First-principles data

r2SCAN run on cubic SZn, missing S atom neighboring Na replacing Zn (VS–NaZn), charge state +1 (remark: such values missed their lab check, which had only other elements) finished: initial-state S 2p binding-energy shift from the perfect crystal (mean over 3 atoms 3.2 Å from the defect's centre) = -0.40 eV, initial-state Zn 2p binding-energy shift from the perfect crystal (mean over 3 atoms 3.4 Å from the defect's centre) = 1.15 eV, initial-state S 2p binding-energy shift from the perfect crystal (mean over 6 atoms 3.9 Å from the defect's centre) = 0.58 eV, initial-state S 2p binding-energy shift from the perfect crystal (mean over 3 atoms 4.6 Å from the defect's centre) = 0.66 eV
r2SCAN run on 2H-MoS2 in P63/mmc, C on S's site next to W on Mo's site, 2H polytype, at the measured lattice, charge 0 (remark: such values missed their lab check, which had only other elements) finished: initial-state S 2p binding-energy shift from the perfect crystal (one atom 3.5 Å from the defect's centre) = -0.04 eV, initial-state S 2p binding-energy shift from the perfect crystal (mean over 2 atoms 3.9 Å from the defect's centre) = -0.06 eV, initial-state Mo 3d binding-energy shift from the perfect crystal (mean over 2 atoms 4.0 Å from the defect's centre) = 0.00 eV, initial-state S 2p binding-energy shift from the perfect crystal (one atom 4.1 Å from the defect's centre) = -0.04 eV, initial-state S 2p binding-energy shift from the perfect crystal (mean over 2 atoms 4.5 Å from the defect's centre) = -0.07 eV
r2SCAN run on tungstenite (S₂W) in P6₃/mmc, hexagonal, Nb replacing W neighboring Cl replacing S (NbW–ClS), 2H phase, at the experimental lattice parameters, q = 0 (remark: such values missed their lab check, which had only other elements) finished: initial-state S 2p binding-energy shift from the perfect crystal (mean over 2 atoms 4.0 Å from the defect's centre) = 0.07 eV, initial-state W 4f binding-energy shift from the perfect crystal (mean over 2 atoms 4.1 Å from the defect's centre) = -0.12 eV